Computed values

## In2SbN in P-4m2
DFT (PBEsol) results
remark: doubtful: the cell and its end members may not have kept one structure
energy relative to the composition-weighted average of InSb and InN in their F-43m forms: 298.6 meV/atom